Simulation summary

4H-SiC, Sc-for-Si substitution, 4H polytype, quasi-cubic (k) Si site, charge -1, no free-carrier scattering, 1e20 defects/cm³ by r²SCAN + T-matrix and Boltzmann transport (remark: this method missed its lab check on dopants that give free carriers; the defect's scattering is probably a little low) => ⟨τph-def⁻¹⟩ at 2 THz 0.29 ns⁻¹, ⟨τph-def⁻¹⟩ at 3 THz 1.9 ns⁻¹, ⟨τph-def⁻¹⟩ at 4 THz 11 ns⁻¹, ⟨τph-def⁻¹⟩ at 6 THz 290 ns⁻¹, ⟨τph-def⁻¹⟩ at 8 THz 100 ns⁻¹, ⟨τph-def⁻¹⟩ at 12 THz 62 ns⁻¹
rhombohedral ZnInGaO4 [No. 160], Y-for-Ga substitution, ordered model, neutral, 1e20 defects/cm³ by HSE06 (partly with r²SCAN force constants) + T-matrix and Boltzmann transport (remark: the same calculation in r2SCAN missed its lab check; the real, disordered material conducts heat much less well) => ⟨τph-def⁻¹⟩ at 0.5 THz 0.0039 ns⁻¹, ⟨τph-def⁻¹⟩ at 1 THz 0.071 ns⁻¹, ⟨τph-def⁻¹⟩ at 1.5 THz 0.48 ns⁻¹, ⟨τph-def⁻¹⟩ at 2 THz 3.1 ns⁻¹, ⟨τph-def⁻¹⟩ at 3 THz 38 ns⁻¹, ⟨τph-def⁻¹⟩ at 4 THz 41 ns⁻¹
monoclinic Ga2O3, W-for-Ga substitution, octahedral Ga site, charge +3, no free-carrier scattering, 1e20 defects/cm³ by r²SCAN + T-matrix and Boltzmann transport (remark: this method missed its lab check on dopants that give free carriers; the defect's scattering is probably a little low; the change in the bonds probably reaches beyond the atoms calculated; the longest shear waves are probably too slow) => ⟨τph-def⁻¹⟩ at 1 THz 16 ns⁻¹